DFT results

When a cerium atom occupying a hafnium lattice site in m-HfO2 is calculated with r²SCAN with HSE06 band edges (remark: a further charge may be stable; not checked against measurements), the highest stable charge is 0.00 e and the lowest stable charge is -1 e.

When Ca on Ga's site in wurtzite GaN (space group P63mc) is calculated with r²SCAN with HSE06 band edges (remark: a further charge may be stable; this method missed its lab check), the highest stable charge is 0.00 e and the lowest stable charge is -1 e.

When a silicon atom occupying an oxygen lattice site in YAG (Y3Al5O12) (space group No. 230) is calculated with r²SCAN with HSE06 band edges (remark: a further charge may be stable), the highest stable charge is 6 e and the lowest stable charge is -2 e.

We ran DD-RSH-CAM on Co on Ti's site in tetragonal BaTiO3 (space group P4mm) (remark: the perfect host is probably unstable at 0 K; the carriers may be the host's own; a charge may not be stable; a further charge may be stable; this method missed its lab check) and found that its highest stable charge is 3 e.

When a barium atom occupying a silicon lattice site in 3C-SiC is calculated with HSE06, the highest stable charge is 2 e and the lowest stable charge is -1 e.

When a rhenium atom occupying a zinc lattice site in ZnInGaO4 (space group No. 160) is calculated with r²SCAN with HSE06 band edges (remark: a charge may not be stable; the carriers may be the host's own; a further charge may be stable), the highest stable charge is 5 e.

When an aluminum atom occupying a lead lattice site in tetragonal PbTiO3 (space group No. 99) is calculated with DD-RSH-CAM (remark: a further charge may be stable; this method missed its lab check), the highest stable charge is 1 e and the lowest stable charge is 0.00 e.

We ran DD-RSH-CAM on a molybdenum atom occupying a boron lattice site in cubic BP and found that its highest stable charge is 1 e and its lowest stable charge is -1 e.

When titanium at an interstitial site in ScAl7N8 (space group No. 8) (ordered alloy) is calculated with r²SCAN with HSE06 band edges (remark: a lower state may be missing; a further charge may be stable), the highest stable charge is 4 e.

We ran HSE06 on a silver atom occupying a zinc lattice site in wurtzite ZnO (space group No. 186) and found that its highest stable charge is 1 e and its lowest stable charge is -1 e.

We ran r²SCAN with HSE06 band edges on P on F's site in rhombohedral YOF (space group R-3m) (remark: a further charge may be stable) and found that its highest stable charge is 6 e and its lowest stable charge is -2 e.

We ran DD-RSH-CAM on chlorine at an interstitial site in trigonal Te (space group No. 152) (remark: a lower state may be missing; a charge may not be stable; a further charge may be stable; this method missed its lab check) and found that its highest stable charge is 1 e and its lowest stable charge is -1 e.